BaFeSi2O6 [I4/m] | r²SCAN+U | volume: 14 Å³/atom
U4C2N [R-3m] | DFT (r2SCAN) | volume: 16 Å³/atom
Hf6B3Te4 [R-3m] | r²SCAN+rVV10 | volume: 20 Å³/atom
Cs4Na2Tl2Pb7 [C2] | DFT (r2SCAN) | volume: 47 Å³/atom